First-principles data

Q: What does DFT-r2SCAN give for Zn at the Σ9 symmetric tilt grain boundary with [11̄0] tilt axis and (114) habit plane in fcc Cu (one solute per 1.08 nm² of GB, occupying the Cu site that is most compressed) (remark: this method missed its lab check)?
A: The segregation energy from a substitutional site in bulk Cu (negative if bound) is 0.01 eV.